| compound | space group | case | method | remark | result |
|---|---|---|---|---|---|
| WSSe | R3m | sheet, 3 layers | PBEsol | doubtful | IP 5.74 eV |
| CuAgCl2 (11-20) surface | P3m1 | 3.9 Å film | PBE | - | IP 5.15 eV |
| ZnPbTe2 | P6_3mc | - | PBE+D3(BJ) | - | cell length a 4.332 Å; cell length c 16.72 Å; mass per unit volume 6.449 g/cm^3; mean nearest-neighbor separation 2.761 Å; average spacing between adjacent layers 8.362 Å |
| Al2GaPAs2 | Imm2 | - | PET-MAD-S 1.6+D3(BJ) (machine-learned potential) | - | mean atomic volume 21.7 Å³ per atom |
| Zn6HgCdSe8 | Cm | - | PBE | - | m_e* 0.06 m_0 |
| CuCs2F6 | Fm-3m | Rb on the Cs site (Rb_Cs), 25% Rb | PBEsol | doubtful: the average over energy may be far from the value at the Fermi level itself, and can even change the other way | density of states within about 0.4 eV of the Fermi energy 0.341 states/eV per atom; spin polarisation of the electronic states near the Fermi level 80.94 % |
| GeSi5N8 | Pm | - | PBE0@PBE | - | calculated largest gap near E_F 6.168 eV; calculated gap between the highest occupied and lowest unoccupied levels 6.168 eV |
| NiCoHfSi2 (100) surface | I-4m2 | 7.4 Å film | PBEsol | doubtful: the cells may differ in a second way, such as a distortion that only some of them made, so their differences needn't come from the stated change | electron work function 4.50 eV |
| O1-NiO2 | P-3m1 | sheet, 2 layers | r2SCAN+rVV10 | - | IP 8.53 eV |
| AlGaNAs | Pmc2_1 | O on the N site (O_N), 12.5% O | revTPSS | - | density of states within about 0.4 eV of the Fermi energy 0.090 states/eV per atom |
| In2Ga3BAl2P8 | Pm | - | r²SCAN | - | mass per unit volume 3.823 g/cm^3; mean nearest-neighbor separation 2.297 Å; cell length a 7.699 Å; lattice parameter b 3.845 Å; cell length c 11.67 Å; β angle of the conventional unit cell 109.2 degrees |
| PdPtSi | Amm2 | neutral Pd antisite on the Si site (Pd_Si) (next to 4 Pd and 5 Pt), 36-atom cell | PBEsol | - | mean radial shift ⟨Δr⟩ of the defect's first neighbours (negative if inward) 0.129 Å; maximum change in position of a host atom 0.215 Å |